Computed values

When the Ir_{Zr} defect in baddeleyite (ZrO2) (charge -3) is calculated with DFT (r2SCAN) (remark: such values missed their lab check, which had only other elements), the Zr 3d E_B(defective) − E_B(pristine) in the initial-state picture for an atom 3.8 Å from the defect centre is -0.59 eV and the Zr 3d E_B(defective) − E_B(pristine) in the initial-state picture for an atom 4.3 Å from the defect centre is -0.85 eV.